* hydroxylated anatase TiO₂(001) at a terminal OH coverage of 4.7 nm⁻², surface Ti atom (bonded to 6 O; 1.6 Å below the adsorbate-free surface's top heavy atom) beside intact adsorbed HfCl4, 0.78 nm⁻² coverage: r2SCAN on r2SCAN+rVV10 geometries (remark: the real surface's full reconstruction is left out) ground-state q_Bader(Ti) 2.33 e
* HfO2 (Pca21), W on Hf's site, charge +1, spin 1/2, about C1 symmetry, nucleus: Hf with 7 O at 2.03 to 2.30 Å, 3.93 Å from the atom with the most spin: PBEsol on HSE06 geometries (remark: the electron may be partly the host's own) atomic spin population (Voronoi partitioning) 0.007 electrons
* adsorbate-free Cu (100) facet, C atom (bonded to H and 2 C, and to Cu of the surface; one of 3 alike) of intact adsorbed Ru(EtCp)2, 0.99 nm⁻² coverage: r2SCAN on r2SCAN+rVV10 geometries (remark: partly dissociated, with a bond stretched by over 18%) ground-state q_Bader(C) -0.21 e, QTAIM charge of C in the presence of the core hole, including the hole's charge -1.28 e, adsorbate Bader electron gain in the core-hole state (overstates charge transfer) 0.74, difference between the highest and lowest initial-state C 1s shifts of like atoms 0.15 eV
* aqueous oxidation of the Si-As bond of SiH2(OH)-AsH2 (a cluster model of arsenic-doped silicon) by H2O2 with F⁻, extra explicit H2O: 3, etchant: 1 M and preassociated, oxidation: multistep: ωB97M-V/SMD//B3LYP-D4 (remark: this method missed its lab check) electronic energy of the post-reaction complex with respect to the separated reactants -432.6 kJ mol⁻¹